Calculated properties

| Crystal | Symmetry | Theory | Remark | Result |
|---|---|---|---|---|
| ZrPdSi3 | P2/m | r2SCAN | - | elastic constant (C44) 88.3 GPa; elastic constant (C55) 78.3 GPa; elastic constant (C66) 69.1 GPa; elastic constant (C15) -21.7 GPa; elastic constant (C25) 11.8 GPa; elastic constant (C35) -11.8 GPa |
| CaSeO4 (calcium selenate) | I4_1/amd | r2SCAN | - | elastic constant (C11) 139 GPa; elastic constant (C12) 19.1 GPa; elastic constant (C13) 49.1 GPa; elastic constant (C33) 196 GPa; elastic constant (C44) 39.2 GPa; elastic constant (C66) 8.1 GPa |
| Ga2Te2Se | Cc | r2SCAN+rVV10 | - | elastic constant (C44) 22.6 GPa; elastic constant (C55) 15.9 GPa; elastic constant (C66) 21.5 GPa; elastic constant (C15) -0.8 GPa; elastic constant (C25) -0.3 GPa; elastic constant (C35) -2.0 GPa |
| Mg6InGa | P4/mmm | r2SCAN | - | elastic constant (C11) 72.1 GPa; elastic constant (C12) 33.5 GPa; elastic constant (C13) 32.2 GPa; elastic constant (C33) 72.6 GPa; elastic constant (C44) 25.2 GPa; elastic constant (C66) 26.0 GPa |
| BaMnS3 | C2/c | r2SCAN | - | elastic constant (C46) 1.8 GPa |
| RhZn5 | Immm | r2SCAN | - | elastic constant (C44) 42.1 GPa; elastic constant (C55) 60.1 GPa; elastic constant (C66) 47.0 GPa |
| Ga2Te3 (gallium(III) telluride) | P2_1/c | r2SCAN+rVV10 | - | elastic constant (C46) 1.3 GPa |
| CH4N3Rb (rubidium guanidinate) | Pnma | r2SCAN+rVV10 | - | elastic constant (C11) 43.7 GPa; elastic constant (C12) 15.1 GPa; elastic constant (C13) 23.7 GPa; elastic constant (C22) 61.1 GPa; elastic constant (C23) 13.3 GPa; elastic constant (C33) 45.7 GPa |
| SrAg10Al2 | Fmmm | r2SCAN | - | elastic constant (C11) 139 GPa; elastic constant (C12) 60.2 GPa; elastic constant (C13) 57.7 GPa; elastic constant (C22) 124 GPa; elastic constant (C23) 80.7 GPa; elastic constant (C33) 107 GPa |
| CaV4O4(PO4)4 | P-1 | r2SCAN+U | - | elastic constant (C24) 6.4 GPa; elastic constant (C25) -3.1 GPa; elastic constant (C26) -10.5 GPa; elastic constant (C34) 2.6 GPa; elastic constant (C35) -15.6 GPa; elastic constant (C36) -10.1 GPa |
| NaTbS2 | R-3m | r2SCAN | - | elastic constant (C11) 115 GPa; elastic constant (C12) 29.3 GPa; elastic constant (C13) 24.3 GPa; elastic constant (C33) 70.3 GPa; elastic constant (C44) 27.2 GPa; elastic constant (C14) 4.3 GPa |
| C24H22Cl2CoN6O2 | P-1 | r2SCAN+rVV10 | - | elastic constant (C24) -1.7 GPa; elastic constant (C25) 2.1 GPa; elastic constant (C26) -0.3 GPa; elastic constant (C34) -8.9 GPa; elastic constant (C35) 0.2 GPa; elastic constant (C36) -4.6 GPa |
| MnPd11 | Immm | r2SCAN | - | elastic constant (C11) 224 GPa; elastic constant (C12) 151 GPa; elastic constant (C13) 153 GPa; elastic constant (C22) 226 GPa; elastic constant (C23) 152 GPa; elastic constant (C33) 226 GPa |
| Zn3InAlO6 | R3m | r2SCAN | - | elastic constant (C11) 248 GPa; elastic constant (C12) 136 GPa; elastic constant (C13) 121 GPa; elastic constant (C33) 287 GPa; elastic constant (C44) 49.2 GPa; elastic constant (C14) -4.4 GPa |
| Sr2Ir5B4 | Fmmm | r2SCAN | - | elastic constant (C11) 403 GPa; elastic constant (C12) 97.8 GPa; elastic constant (C13) 106 GPa; elastic constant (C22) 287 GPa; elastic constant (C23) 130 GPa; elastic constant (C33) 403 GPa |
| Ca3Pd4P4 | Pmmm | r2SCAN | - | elastic constant (C44) 57.8 GPa; elastic constant (C55) 40.8 GPa; elastic constant (C66) 41.8 GPa |
| TiRh2Au | P4/mmm | r2SCAN | - | elastic constant (C11) 327 GPa; elastic constant (C12) 162 GPa; elastic constant (C13) 175 GPa; elastic constant (C33) 326 GPa; elastic constant (C44) 145 GPa; elastic constant (C66) 134 GPa |
| YZr5O12 | P1 | r2SCAN | - | elastic constant (C45) -11.0 GPa; elastic constant (C46) 2.3 GPa; elastic constant (C56) -3.7 GPa |
| NbPtZn | P63/mmc | r2SCAN | - | elastic constant (C11) 344 GPa; elastic constant (C12) 152 GPa; elastic constant (C13) 120 GPa; elastic constant (C33) 362 GPa; elastic constant (C44) 52.6 GPa |
| Cd2Mn3O8 | C2/m | r2SCAN+U | - | elastic constant (C44) 84.6 GPa; elastic constant (C55) 53.9 GPa; elastic constant (C66) 29.1 GPa; elastic constant (C15) 3.6 GPa; elastic constant (C25) -2.2 GPa; elastic constant (C35) -35.0 GPa |
| ZnPtIrO6 | P-31c | r2SCAN | - | elastic constant (C11) 287 GPa; elastic constant (C12) 134 GPa; elastic constant (C13) 104 GPa; elastic constant (C33) 157 GPa; elastic constant (C44) 51.3 GPa; elastic constant (C15) -24.2 GPa |
| C7H14ClNS2Sn | P-1 | r2SCAN+rVV10 | - | elastic constant (C11) 16.9 GPa; elastic constant (C12) 6.1 GPa; elastic constant (C13) 7.0 GPa; elastic constant (C22) 17.6 GPa; elastic constant (C23) 8.4 GPa; elastic constant (C33) 27.0 GPa |
| Ba4GaSn | P-1 | r2SCAN | - | elastic constant (C45) 1.3 GPa; elastic constant (C46) -0.7 GPa; elastic constant (C56) 1.3 GPa |
| wurtzite-derived Zn3WN4 | - | r2SCAN | - | elastic constant (C44) 59.4 GPa; elastic constant (C55) 61.6 GPa; elastic constant (C66) 64.0 GPa |
| TaCo6Al5 | Cmmm | r2SCAN | - | elastic constant (C44) 135 GPa; elastic constant (C55) 140 GPa; elastic constant (C66) 80.1 GPa |
| LiMoO2 | R-3m | r2SCAN+U | - | elastic constant (C11) 159 GPa; elastic constant (C12) 82.5 GPa; elastic constant (C13) 61.1 GPa; elastic constant (C33) 182 GPa; elastic constant (C44) 37.1 GPa; elastic constant (C14) -19.7 GPa |
| La2Sc2Sn2O | I4/mmm | r2SCAN | - | elastic constant (C11) 129 GPa; elastic constant (C12) 63.6 GPa; elastic constant (C13) 45.6 GPa; elastic constant (C33) 115 GPa; elastic constant (C44) 39.5 GPa; elastic constant (C66) 86.3 GPa |
| La3RuAl3Sn2 | P-62m | r2SCAN | - | elastic constant (C11) 96.1 GPa; elastic constant (C12) 41.2 GPa; elastic constant (C13) 52.3 GPa; elastic constant (C33) 145 GPa; elastic constant (C44) 65.9 GPa |
| YAu6In | Pmm2 | r2SCAN | - | elastic constant (C11) 139 GPa; elastic constant (C12) 93.9 GPa; elastic constant (C13) 100 GPa; elastic constant (C22) 149 GPa; elastic constant (C23) 115 GPa; elastic constant (C33) 171 GPa |
| V5Ru6Si | P2/m | r2SCAN | - | elastic constant (C11) 411 GPa; elastic constant (C12) 181 GPa; elastic constant (C13) 201 GPa; elastic constant (C22) 450 GPa; elastic constant (C23) 176 GPa; elastic constant (C33) 427 GPa |
| CuPtO3 | Cmmm | r2SCAN | elastically unstable | elastic constant (C44) -18.8 GPa; elastic constant (C55) 49.7 GPa; elastic constant (C66) 94.1 GPa |
| Ba2Cu2USe5 | C2/m | r2SCAN+rVV10 | - | elastic constant (C11) 71.5 GPa; elastic constant (C12) 39.8 GPa; elastic constant (C13) 39.2 GPa; elastic constant (C22) 103 GPa; elastic constant (C23) 23.5 GPa; elastic constant (C33) 81.5 GPa |